Computed values

compound, space group, system, theory, remark, result
L12 TiPt3, Pm-3m, "Y substituting for Ti, 1 in 8", DFT (LDA), -, D(E) averaged from about 0.4 eV below to about 0.4 eV above EF 0.582 states/eV per atom
Cu1 Nb5 Pt4, P4/mmm, "neutral point defect V_Cu, 40-atom simulation cell", DFT-r2SCAN, doubtful, D(E) averaged from about 0.4 eV below to about 0.4 eV above EF 0.741 states/eV per atom
Al1 Ba3 O9 Sb2, P3̄m1, "point defect N_O (next to 2 Sb), on 1 of 18 sublattice sites", DFT-HSE06, -, substitution energy 3.21 eV
Be2 Mg4 S1 Se2 Te3, Cm, -, PET-OMAD-S (machine-learned potential), -, formation enthalpy -0.82 eV per atom
Sc2Mo2BC2, P1, -, DFT-PBEsol, -, formation enthalpy -0.40 eV per atom
L12 Fe₃Ga, -, "point defect Zn_Ga, on 1 of 8 sublattice sites", DFT-r2SCAN, -, unit-cell parameter a 3.641 Å; average distance from the dopant site to its 12 nearest neighbors 2.570 Å; relative change in mean atomic volume 0.033 %
Ag4 Cl5 Na1(100) surface, I4/mmm, 5.8 Å slab, DFT-r2SCAN, -, average nearest-neighbor distance ⟨dNN⟩ 2.700 Å; slab thickness between the outermost nuclei 4.011 Å; shortest interatomic distance d_min 2.670 Å
H1 Hf1 I1 Te1, R3m, "isolated sheet, 2 monolayers", rVV10, doubtful, ionization potential (IP) 3.48 eV
Rh5 Si1 Zr1, P4/mmm, "point defect Ag_Rh (11-fold site), on 1 of 20 sublattice sites", DFT-r2SCAN, -, substitution energy 0.90 eV
Ga4 Ge1 Sr2 Zn3, P4̄m2, "neutral point defect Ge_Ga (site 3 of 3), 30-atom simulation cell", N12, -, D(E) averaged from about 0.4 eV below to about 0.4 eV above EF 0.320 states/eV per atom
TaWN, P3m1, "neutral Ta vacancy, 27-atom cell", DFT-PBEsol, -, D(E) averaged from about 0.4 eV below to about 0.4 eV above EF 0.450 states/eV per atom
chalcopyrite copper aluminum diselenide, I4̄2d, "point defect Ir_Al, on 1 of 10 sublattice sites", DFT (LDA), doubtful: it includes the strain energy of another functional's geometry, substitution energy 3.90 eV
Ge1 Hf2, I4/mcm, "point defect Lu_Hf, on 1 of 16 sublattice sites", PET-OMat-S (machine-learned potential), -, substitution energy 0.40 eV
teepleite (Na₂H₄BO₄Cl), -, "point defect F_Cl, on 1 of 4 sublattice sites", DFT-PBEsol, -, calculated largest energy gap near the Fermi level 4.548 eV; calculated energy gap between occupied and unoccupied states 4.548 eV
Eu1 Hf1 S3(100) surface, Pnma, 14.1 Å slab, DFT-HSE06, doubtful, CBM depth below vacuum 4.20 eV
Ge1 Ni3 Si2, P2₁/m, "neutral point defect Ge_Ni (next to 2 Ge, 4 Ni and 4 Si), 24-atom simulation cell", DFT-r2SCAN, -, D(E) averaged from about 0.4 eV below to about 0.4 eV above EF 0.343 states/eV per atom